LDA run on diamond cubic Si (Fd-3m) (remark: doubtful: it includes the strain energy of another functional's geometry) finished: ΔE (vs. Cmcm phase) = -98.85 meV/atom
optB88-vdW run on CdHgAsCl (P3m1) finished: ΔHf = -0.34 eV per atom
r2SCAN+rVV10 run on InGaAl2O6 (Cm), +1% biaxial strain in the (001) plane finished: electron band mass = 0.30 m0
r2SCAN run on Ni2Cu2In3Sn (Pmm2) finished: mean density of states in a window of roughly ±0.2 eV centred on EF = 0.459 states/eV per atom